According to PBEsol, atomic oxygen adsorbed on the (111) surface of Ir (Fm3̄m, cubic) (O in a mid-terrace hcp site on unreconstructed vicinal (332), coordinated to 3 terrace Ir, close-packed B-type steps (triangular microfacet), terrace width 12.5 Å, one O per 8.1 Å of step) (remark: not checked against measurements; on a coarse k-mesh; may be a saddle) has an energy above its best site in the terrace's middle of 0.16 eV.